Simulation summary

Mg impurity at the Σ5 (210)[001] symmetric tilt grain boundary in face-centered cubic Al, most energetically favourable site, 1 impurity atom per 0.89 nm² by r2SCAN -> nearest Al neighbor distance of the Mg solute 3.00 Å, Voronoi atomic volume of segregated Mg 20.0 Å3